With RPBE on r2SCAN geometries, we obtain for a vacancy on the Ti sublattice at the (001)-plane stacking fault in TiSi<sub>2</sub> [Fddd] (with a shift of 1/4[110], axes b < a < c) (remark: not checked against measurements) a segregation energy at the site closest to the fault plane (negative = bound) of 0.033 eV and a ΔE<sub>seg</sub> (most favorable site near the fault, negative = segregation favored) of -0.050 eV.
With r2SCAN+rVV10, we obtain for the reaction H* + H* → H2(g) (recombinative desorption) at neighbouring atoms of two dimers in one row (Si-H and C-H) on otherwise clean Si(001)-(2×1) surface (2.36 nm² cell) a zero-point correction to the activation barrier of -0.20 eV.
Calculations on Ti at the Σ19 (116)[1-10] symmetric tilt grain boundary in bcc Mo (one solute atom per 0.61 nm²) with r2SCAN (remark: not checked against measurements) yield a segregation energy to the free surface, referenced to a substitutional solute in bulk Mo, most favourable site on either fracture surface (negative favours segregation) of -0.22 eV.
With RPBE ΔSCF on r2SCAN+rVV10 geometries, we obtain for a surface O atom (bonded to Ir, and to Ta of the adsorbate; 0.8 Å above the adsorbate-free surface's top heavy atom) beside reacted TaCl5 (split into Cl4Ta (on Ir and O) and Cl (on Ir)) on Ir(111), with a quarter layer of O in fcc hollows (2×2) (coverage 0.98 per nm²) (remark: its lab check passed, but had no case like this; other products may be lower) a binding energy of the O 1s photoemission line (zero at the Fermi level, calibrated using one measured line) of 529.74 eV.
Calculations on Rh(EtCp)(cod) adsorbed on Rh(211) (cod: 1,5-cyclooctadiene) with rev-vdW-DF2 (remark: this method missed its lab check on binding energies; some starts fell apart, so it may be short-lived) yield a harmonic Gibbs free energy of adsorption at 10 Pa and 200 °C of -1.89 eV, a harmonic Gibbs free energy of adsorption at 10 Pa and 300 °C of -1.58 eV and a harmonic Gibbs free energy of adsorption at 10 Pa and 400 °C of -1.28 eV.
With optB88-vdW//rev-vdW-DF2, we obtain for the elementary step Al(CH<sub>3</sub>CH(CH<sub>2</sub>)CH<sub>3</sub>)F* → CH<sub>3</sub>CH(CH<sub>2</sub>)CH<sub>3</sub>* + AlF* over NiAl(110) (Al/Ni-terminated) (remark: the same calculation in rev-vdW-DF2 missed its lab check) an E<sub>TS</sub> − E<sub>IS</sub>, with the adsorbed reactant as initial state of 0.88 eV.
With r2SCAN+rVV10, we obtain for rearranged NH<sub>2</sub>/NH-terminated amorphous Si<sub>3</sub>N<sub>4</sub> after adsorption of 5.2 HCl/nm² (1.16 nm² cell) (remark: a rebuilt layer, which a real surface needn't reach; from a provisional projection; one patch of a glass that a learned potential made) an ICOHP_avg,before of retained N–Si back bonds for surface N that ends up bonded to 1 added H of -8.54 eV and a ⟨ICOHP⟩ of intact N–Si backbonds, after modification, surface N with 1 added H of -8.47 eV.
With ωB97X-D3(BJ), we obtain for the transition state of the gas-phase silylation Rh(cod)Cp + SiH4 → Rh(SiH3)(cod) + CpH (singlet path, step 2 of 2; cod: 1,5-cyclooctadiene) an absolute value of the imaginary frequency of 807 cm-1, a length of the additional Rh-H bond between the two reactants of 1.55 Å, a Rh–H Mayer BO (additional inter-reactant bond) of 0.63 and a Hirshfeld fragment charge (first reactant) of 0.13 e.
Calculations on interstitial N in InGaZnO4 [P2/m] (with its cations ordered, in the lowest form on its migration path) with r2SCAN (remark: a rival form or path lies close; not checked against measurements) yield a defect relaxation volume in charge state -1 at E<sub>F</sub> = E<sub>VBM</sub> of 9.8 Å3 and a relaxation volume for q = -1, E<sub>F</sub> at the CBM of 6.6 Å3.
Calculations on tetragonal Hf<sub>0.5</sub>Zr<sub>0.5</sub>O<sub>2</sub> in P42/nmc with Al at 12.5% and Ge at 6.25% of the cation sites and O vacancies at 3.12% of the O sites for charge neutrality (stress-free, one quasi-random Hf13Zr13Al4Ge2O62 cell) with LDA (remark: not checked against measurements; the tetragonal cell is distorted, and is tetragonal only on average) yield an average high-frequency dielectric constant ε<sub>∞</sub> of 5.01.
Calculations on migration of the silver interstitial in Ta<sub>4</sub>N<sub>5</sub> [I4/m] with r2SCAN (remark: not checked against measurements; a lower path may be missing) yield a migration barrier E<sub>m</sub> (∥ [001]) of 3.96 eV, an upper limit on the migration energy for diffusion in all three dimensions of 4.53 eV and a solution energy at the highest saddle point, relative to bulk Ag of 8.41 eV.
Calculations on random substitution of tantalum by silicon in Ta [Im-3m] (12.0 per 100 lattice sites) with PBEsol yield a g(E<sub>F</sub>), electronic density of states per atom at the Fermi level of 0.94 states/(eV atom).